{"formula": "Ir(hfac)(CO)2 adsorbed on Ir(211) precovered with 2.2 B per nm²", "case": "1.82 nm² cell, hfac: hexafluoroacetylacetonate", "xc": "rev-vdW-DF2", "q_ads (Bader) [e]": -0.51, "ΔWF on adsorption [eV]": 0.09, "highest-frequency harmonic mode of the adsorbate [cm⁻¹]": 3146}
{"formula": "Rh(CH2CHCHCH2)Cp adsorbed on Rh(111) precovered with 12.7 H per nm²", "case": "1.57 nm² cell", "xc": "rev-vdW-DF2", "q_ads (Bader) [e]": 0.18, "ΔWF on adsorption [eV]": -0.96, "highest-frequency harmonic mode of the adsorbate [cm⁻¹]": 3114}
{"formula": "SiH3SiH2SiH2 adsorbed on Si-terminated CoSi2(111) precovered with 2.7 Me-amd per nm²", "case": "1.49 nm² cell, Me-amd: N,N'-dimethylacetamidinate", "xc": "rev-vdW-DF2", "remark": "the layer has a lower arrangement that the search missed", "q_ads (Bader) [e]": -0.22, "ΔWF on adsorption [eV]": 0.63, "highest-frequency harmonic mode of the adsorbate [cm⁻¹]": 2131}
{"formula": "cyclo[CCHCHCHCHCH] adsorbed on Ru/Si-terminated CsCl-type RuSi(110) precovered with 14.4 Si per nm²", "case": "0.97 nm² cell", "xc": "rev-vdW-DF2", "remark": "the surface itself rearranges", "q_ads (Bader) [e]": -0.68, "ΔWF on adsorption [eV]": -0.24, "highest-frequency harmonic mode of the adsorbate [cm⁻¹]": 3098}
{"formula": "Ni(iPr-amd)2 adsorbed on Ni/Si-terminated NiSi(111) precovered with 0.6 iPr-amd per nm²", "case": "1.54 nm² cell, iPr-amd: N,N'-diisopropylacetamidinate", "xc": "rev-vdW-DF2", "remark": "the surface itself rearranges", "q_ads (Bader) [e]": -1.92, "ΔWF on adsorption [eV]": -1.16, "highest-frequency harmonic mode of the adsorbate [cm⁻¹]": 3143}
{"formula": "RuCl2(CO)3 on Ru(0001) with 3.9 preadsorbed CH3 per nm²", "case": "supercell area of 1.02 nm²", "xc": "rev-vdW-DF2", "remark": "it may split as it lands", "q_ads (Bader) [e]": -1.27, "ΔWF on adsorption [eV]": 1.20, "highest-frequency harmonic mode of the adsorbate [cm⁻¹]": 2005}